| crystal | symmetry | case | functional | remark | result |
|---|---|---|---|---|---|
| interstitial O at the coherent interface of C54 TiSi2(001) with O-terminated α-quartz SiO2(0001) | - | 1 solute atom/0.59 nm², supercell matching 1:1 surface cells, rotation θ = 0.1°, ε(SiO2) = -2.9%, -3.4%, with a < b < c | PBEsol | the same calculation in r2SCAN missed its lab check; an idealized interface, with no sites tried inside the SiO2; the fracture surfaces are metastable; the conductor would break within itself first; the bare oxygen-rich face may have a lower form | change in Griffith work of interfacial separation per solute atom (Rice-Wang, negative if embrittling), solute on the TiSi2 fracture surface -1.08 eV |
| reaction Co(acac)2(g) + AlI3(g) → CoAl(s) + 2 CH3CHCH2(g) + 11/3 CO(g) + 3/2 I2(g) + 1/3 CH4(g) + 1/3 H2O(g) | - | acac: acetylacetonate | optB88-vdW//rev-vdW-DF2 | this method missed its lab check, putting depositions too far uphill | ΔE_elec of reaction 5.96 eV; reaction free energy ΔG(T = 200 °C, pi = 1 bar for each gas) 1.18 eV; reaction free energy ΔG(T = 300 °C, pi = 1 bar for each gas) 0.28 eV; reaction free energy ΔG(T = 400 °C, pi = 1 bar for each gas) -0.61 eV |
| a-InGaZnO (In:Ga:Zn = 1:3:2) | - | O atom (bonded to 3 Ga and 1 Zn; 2.87 Å from the defect) at an O vacancy (charge 0; the missing O was bonded to 1 In, 1 Ga and 1 Zn; nearest metals Ga at 1.4 Å, Zn at 1.6 Å, In at 2.4 Å, Ga at 3.1 Å and In at 3.4 Å) | LAK on r²SCAN geometries | such values missed their lab check; a learned potential made the glass | C_Q(¹⁷O) 3.64 MHz |
| reaction [Sc(OH)(H2O)5]²⁺ ⇌ [Sc(OH)2(H2O)4]⁺ + H⁺ in aqueous solution | - | - | LC-ωPBE-D3(BJ)/SMD//B3LYP-D4 with no outer waters and a literature proton hydration energy | the same calculation in ωB97M-V/SMD missed its lab check; the method's mean absolute error on like measurements is 4.1 log units; a structure keeps a stray imaginary mode | pKa value at 25 °C 5.4 |
| amorphous InGaZnO4 bearing 6.9 OH groups per square nanometer | - | N atom (bonded to 2 H and N, and to Ga of the surface; donating 2 H bonds to O) of intact adsorbed N2H4, 0.86 nm⁻² coverage | r²SCAN ΔSCF on r²SCAN+rVV10 geometries | not checked against measurements; one small patch, and a learned potential made the glass; the surface is metastable, as it has a lower form | N 1s BE shift (reference: N attached to N and 2 H in N2H4 vapor) -0.83 eV; N 1s chemical shift in the initial-state approximation, referenced to nitrogen bonded to 2 H and one N in the free N2H4 molecule 1.33 eV; N 1s final-state shift vs. N with 2 H and one N as nearest neighbors in N2H4 vapor -2.16 eV |
| zb-GaN:Lu with Lu on 8.33% of cation sites | - | cell and ions relaxed to zero stress, single Ga44Lu4N48 SQS cell | LDA | not checked against measurements | lattice parameter a 4.505 Å |
| cobalt disilicide (CoSi2) | Fm-3m, #225 | off-center Hf on the Co site | r²SCAN + defect scattering theory | not checked against measurements; may not be converged with the cell's size | dilute-limit defect resistivity per at.% 20.3 μΩ cm per at.% |
| the reaction CCCCC* → CCC* + C2* on Ir(211) | - | - | harmonic transition-state theory on r²SCAN+rVV10//rev-vdW-DF2 | the same calculation in rev-vdW-DF2 missed its lab check on barriers | lg(k_fwd/s⁻¹) at 200 °C 1.4; lg(k_fwd/s⁻¹) at 300 °C 3.4; lg(k_fwd/s⁻¹) at 400 °C 4.8; log10 of the reverse rate constant in s⁻¹ at 300 °C, per site at unit coverages -4.4 |
| silicon-I | - | N_Si–S_Si complex, charge +1, atom: N with 3 Si at 1.83 to 1.84 Å, part of the defect | HSE06 ΔSCF on r²SCAN geometries | such values missed their lab check; one k-point can split like atoms by about 0.3 eV | ΔEB(N 1s) relative to N_Si (q = -1) 0.82 eV |
| atomic oxygen adsorbed on molybdenum (110) with CO preadsorbed at 7.1 per nm² | - | slab cell with a surface area of 1.12 nm² | r²SCAN+rVV10//rev-vdW-DF2 | the same calculation in rev-vdW-DF2 missed its lab check on clean surfaces | formation energy ΔEf with respect to gaseous H2O and H2 -1.79 eV; E_ads − E_ads(clean surface), positive if weaker 0.13 eV |
| an extra O atom in amorphous Ru37Ta37N26 | - | mean over cells, no tunneling | PBEsol + harmonic transition-state theory on rescaled r²SCAN geometries and vibrations | not checked against measurements; an unconverged hop may be higher; for H in metallic glasses such barriers are mostly above the measured ones; a learned potential made the glass; may be off by several orders of magnitude | log₁₀[D(25 °C)/(m²/s)] -46.8; log₁₀[D(100 °C)/(m²/s)] -38.8; log₁₀[D(400 °C)/(m²/s)] -24.5 |
| reaction cyclo[C(CH2CH3)CH2CH2CHCH]* → EtCpH* + H* on Ni(111) | - | EtCpH: 1-ethylcyclopentadiene | harmonic transition-state theory on rev-vdW-DF2 | this method missed its lab check on barriers | lg(k_fwd/s⁻¹) at 200 °C 10.3; lg(k_fwd/s⁻¹) at 300 °C 10.7; lg(k_fwd/s⁻¹) at 400 °C 11.0; log10 of the reverse rate constant in s⁻¹ at 300 °C, per site at unit coverages 7.5 |
| CHCCHCO/Rh(111) adsorption system | - | - | detailed balance with unit sticking on optB88-vdW//rev-vdW-DF2 | the same calculation in rev-vdW-DF2 missed its lab check on binding energies | log10 k_des (s⁻¹) at 200 °C -21.3; log10 k_des (s⁻¹) at 300 °C -14.1; log10 k_des (s⁻¹) at 400 °C -9.1 |
| gas-phase DEA reaction SiH2FI + e⁻ → SiHFI + H⁻ | - | - | CCSD(T)//ωB97X-D3(BJ) | not checked against measurements | 0 K thermochemical limit for the reaction 3.18 eV |
| SiO2/Si(111) interface | - | Si dangling bond (backed by three Si, a centre of the Pb family) near the interface, 1.1 Å deep in Si, measured from interface 1 | TASK | one site in one model; one charge is only metastable; the same calculation in HSE06 failed its lab check | ε(+1/0) − E_VBM, Si -0.14 eV |
| gaseous WF3Cl⁺ | - | doublet, cation of: chlorotrifluorotungsten | ωB97X-D3(BJ) | - | center-to-ligand W-F separation 1.795 Å; tungsten–chlorine distance 2.167 Å; smallest angle between W–Cl and W–F bonds at the same W atom 103 °; widest angle at tungsten between W–Cl and W–F bonds 119 °; smallest fluorine–tungsten–fluorine angle 102 °; largest ∠F–W–F 129 ° |
| hydroxylated α-cristobalite SiO2(101) (4.9 OH/nm², single silanols) | - | etch step (*O)3SiBr + HF(g) + H2O(g) → (*O)2SiBrF + *OH + H2O(g) (HF breaking the Si-O back bond, with H2O as the proton's relay), A_cell = 1.63 nm² | RPBE//r²SCAN+rVV10 | not checked against measurements; a better way to the gas may need less | desorption energy of the gas-phase product 0.34 eV |
| the gas-phase reaction MoF6 + SiH4 → MoHF5 + SiH3F | - | - | ωB97M(2)//PBE0-D3(BJ) | not checked against measurements | one-step enthalpic barrier at 298 K, measured from the isolated reactants 99.9 kJ/mol |
| unsupported (111) nanosheet comprising 5 cationic layers of orthorhombic Pca21-HfO2 | - | polar axis [001], 1 added O (peroxo) per side per 45 Å² cell | r²SCAN on r²SCAN+rVV10 geometries | not checked against measurements; includes the effect of the field from its faces' net charge | surface excess energy per unit area relative to the parent crystal and gaseous O2 at 0 K, averaged over both sides 1.567 J/m2; formation energy relative to monoclinic P21/c bulk and gas-phase O2 at 0 K 501.1 meV per cation; E_ads per O bound as peroxide (vs. bare film + O2, negative if favorable) 0.184 eV |
| butanal adsorbed on β-Si3N4(0001) with 6.0 F and 6.0 NH per nm² | - | coverage 0.67 × 10¹⁴ cm⁻², molecular state | RPBE-D3//r²SCAN+rVV10 | not checked against measurements | adsorption energy, defined as E(adsorbate/surface) − E(surface) − E(free adsorbate) -0.57 eV |
| bond cleavage in gaseous AuF3⁻ yielding AuF2⁻ and a neutral F atom | - | - | ωB97M-V//ωB97X-D3(BJ) | not checked against measurements | reaction energy for dissociation at 0 K 1.99 eV |
| hafnium orthosilicate (HfSiO4) | I41/amd, #141 | N_O–H_i complex, charge +1, spin 1/2, about C1 symmetry, nucleus: O with 1 Si at 1.64 Å and 2 Hf at 2.12 to 2.31 Å, 2.77 Å from the atom with the most spin | HSE06 | this charge is never the stable one; the sign means little, as η is near 1 | CQ(¹⁷O) -2.97 MHz; nuclear quadrupole coupling asymmetry η 0.96 |
| wurtzite Al0.75Sc0.25N with Mg on 6.25% of the cation sites and compensating vacancies on 2.08% of the N sites | - | stress-free, one quasi-random Al33Sc12Mg3N47 cell | r2SCAN | the same calculation in r2SCAN+rVV10 missed its lab check | piezoelectric coupling coefficient kt^2 18.0 % |
| substitutional Mg_Al in the a-Al2O3-based stack between Mo(110) electrodes, O excess 6.2 nm⁻² | - | 2.5 Å from the electrode's outermost atomic layer at interface 1, bonded to 5 O, 8.9×10¹³ cm⁻² | LAK | one site in one model | ΔN_Bader of the electrode due to the defect (positive for electrons gained) -0.41; charge state of the Mg atom by Bader charge partitioning 1.74 e |